crystal; space group; theory; remark; energy of mixing ΔE_mix (reference states: Rb3BiS4 and Rb3AsS4, both in space group I-43m) [meV atom⁻¹]
Rb6BiAsS8; P-43m; WC; doubtful: it includes the strain energy of another functional's geometry; 1.811